Within HSE06+SOC, the interface of Al0.125Ga0.875As0.4375Sb0.5625 with Al0.875Ga0.125As0.4375Sb0.5625, strained to InP (001) is found to have a conduction band offset of Al0.875Ga0.125As0.4375Sb0.5625 with respect to Al0.125Ga0.875As0.4375Sb0.5625 of 0.296 eV, a valence band offset of Al0.125Ga0.875As0.4375Sb0.5625 with respect to Al0.875Ga0.125As0.4375Sb0.5625 of 0.323 eV, a calculated bandgap of Al0.125Ga0.875As0.4375Sb0.5625 of 0.861 eV and a calculated bandgap of Al0.875Ga0.125As0.4375Sb0.5625 of 1.481 eV.